Calculated properties

Formula; Symmetry; Case; Method; Remark; Result
Ca2GeSiN4; I-4; vacant N site; r2SCAN with HSE06 band edges; further charges may be stable; "unpaired electrons (charge +3) 0.00; unpaired electrons (charge +2) 1; unpaired electrons (charge +1) 0.00; unpaired electrons (charge 0) 1; unpaired electrons (charge -1) 0.00"
CaAu2O4; I41/a; O-site F; r2SCAN with HSE06 band edges; further charges may be stable; "unpaired electrons (charge +1) 0.00; unpaired electrons (charge 0) 1; unpaired electrons (charge -1) 0.00"
boron subarsenide (B6As); -; vacant B site, 18h position, fractional coordinates 0.1, 0.9, 0.38; r2SCAN with HSE06 band edges; further charges may be stable; "unpaired electrons (charge +2) 1; unpaired electrons (charge +1) 0.00; unpaired electrons (charge 0) 1; unpaired electrons (charge -1) 0.00; unpaired electrons (charge -2) 1"
cubic spinel zinc thioaluminate; -; S-on-Zn antisite defect; r2SCAN with HSE06 band edges; -; "unpaired electrons (charge +2) 0.00; unpaired electrons (charge +1) 1; unpaired electrons (charge 0) 0.00; unpaired electrons (charge -1) 1; unpaired electrons (charge -2) 0.00"